A Ga atom (with a share of the trapped electrons; neighbours O at 1.84, 1.86 and 1.94 Å; nearest metal In at 2.76 Å; 1.69 Å from the defect) at an O vacancy (charge 0; the missing O was bonded to 2 In, 1 Ga and 1 Zn; nearest metals In at 1.4 Å, Ga at 1.7 Å, In at 2.5 Å, Zn at 2.6 Å and In at 3.5 Å) in amorphous In-Ga-Zn oxide (In:Ga:Zn = 10:1:1) was studied in r2SCAN ΔSCF (remark: not checked against measurements; a learned potential made the glass), where its Ga 2p core-level binding energy shift relative to the Ga average in the defect-free film equals -0.61 eV.